{"formula": "YNiRu2B", "sg": "P4/mmm", "xc": "DFT (r2SCAN)", "average partial charge on yttrium by Bader partitioning [e]": 1.66, "average partial charge on nickel by Bader partitioning [e]": -0.22, "average partial charge on ruthenium by Bader partitioning [e]": -0.52, "average partial charge on boron by Bader partitioning [e]": -0.40}
{"formula": "La3In4", "sg": "Immm", "xc": "DFT (r2SCAN)", "average partial charge on lanthanum by Bader partitioning [e]": 1.36, "average partial charge on indium by Bader partitioning [e]": -1.02}
{"formula": "Y2Sc2BiP", "sg": "I4mm", "xc": "DFT (r2SCAN)", "average partial charge on yttrium by Bader partitioning [e]": 1.25, "average partial charge on scandium by Bader partitioning [e]": 1.00, "average partial charge on bismuth by Bader partitioning [e]": -2.19, "average partial charge on phosphorus by Bader partitioning [e]": -2.31}
{"formula": "GaIrCl6", "sg": "C2", "xc": "r2SCAN+rVV10", "average partial charge on gallium by Bader partitioning [e]": 1.64, "average partial charge on iridium by Bader partitioning [e]": 1.06, "average partial charge on chlorine by Bader partitioning [e]": -0.45}
{"formula": "Ba3In2Te6", "sg": "C2/c", "xc": "r2SCAN+rVV10", "average partial charge on barium by Bader partitioning [e]": 1.45, "average partial charge on indium by Bader partitioning [e]": 0.78, "average partial charge on tellurium by Bader partitioning [e]": -0.99}
{"formula": "BaSn2", "sg": "Fd-3m", "xc": "DFT (r2SCAN)", "average partial charge on barium by Bader partitioning [e]": 1.16, "average partial charge on tin by Bader partitioning [e]": -0.58}
{"formula": "LaYSi", "sg": "P4/nmm", "xc": "DFT (r2SCAN)", "average partial charge on lanthanum by Bader partitioning [e]": 1.17, "average partial charge on yttrium by Bader partitioning [e]": 1.17, "average partial charge on silicon by Bader partitioning [e]": -2.33}
{"formula": "C4H14CdCl2N2O5S", "sg": "P21", "xc": "r2SCAN+rVV10", "average partial charge on nitrogen by Bader partitioning [e]": -1.14, "average partial charge on hydrogen by Bader partitioning [e]": 0.29, "average partial charge on cadmium by Bader partitioning [e]": 1.30, "average partial charge on carbon by Bader partitioning [e]": 0.28, "average partial charge on oxygen by Bader partitioning [e]": -1.38, "average partial charge on sulfur by Bader partitioning [e]": 4.05}
{"formula": "NaICl4", "sg": "C2/c", "xc": "r2SCAN+rVV10", "average partial charge on sodium by Bader partitioning [e]": 0.88, "average partial charge on iodine by Bader partitioning [e]": 1.15, "average partial charge on chlorine by Bader partitioning [e]": -0.51}
{"formula": "CeTiO3Cl", "sg": "C2/m", "xc": "r2SCAN+U", "average partial charge on cerium by Bader partitioning [e]": 2.16, "average partial charge on titanium by Bader partitioning [e]": 2.38, "average partial charge on oxygen by Bader partitioning [e]": -1.26, "average partial charge on chlorine by Bader partitioning [e]": -0.78}
{"formula": "Mn2VBr6", "sg": "C2/m", "xc": "r2SCAN+U+rVV10", "average partial charge on manganese by Bader partitioning [e]": 1.35, "average partial charge on vanadium by Bader partitioning [e]": 1.35, "average partial charge on bromine by Bader partitioning [e]": -0.67}
{"formula": "Ca5SnCl12", "sg": "C2/m", "xc": "r2SCAN+rVV10", "average partial charge on calcium by Bader partitioning [e]": 1.60, "average partial charge on tin by Bader partitioning [e]": 1.34, "average partial charge on chlorine by Bader partitioning [e]": -0.78}